Formula; Case; Theory; Si-Si Wiberg bond order (bond to the leaving group); Intrinsic atomic orbital charge on the central Si [e]; Intrinsic atomic orbital charge on the leaving Si [e]; Si-O Wiberg bond order (new bond)
the intermediate in the aqueous cleavage of the Si-Si bond of SiF-Si at a corner of a ten-atom cage cut from silicon and capped with H, as on a (111) face (a cluster model of silicon) by OH⁻ with N(CH3)4⁺; "3 further explicit waters, etchant at 1 mol/L, its parts already together, associative path; at this point: adduct"; ωB97M-V/SMD//B3LYP-D4; 0.91; 0.81; 0.14; 0.66